First-principles data

SevenNet-0 (machine-learned potential) gives ScGaN2 (space group R-3m) an energy of formation of -1.0 eV per atom.